Calculated properties

## Sr2AgAuBi2 [Cm]
r²SCAN results
mean nearest-neighbour (NN) distance of gold for a coordination number of 3: 2.832 angstrom
mean nearest-neighbour (NN) distance of silver for a coordination number of 3: 2.820 angstrom